| formula | case | method | remark | total net spin on oxygen atoms [electrons] | total net spin on silicon atoms [electrons] | total net spin on yttrium atoms [electrons] |
|---|---|---|---|---|---|---|
| C-type Y2O3 | silicon–silicon defect pair (SiY–SiY), charge +1, spin 1/2, on the Y site with 6 O at a mean 2.28 Å and the Y site with 6 O at a mean 2.28 Å, about C1 symmetry | r²SCAN on HSE06 geometries | this charge is never the stable one | 0.36 | 0.01 | 0.63 |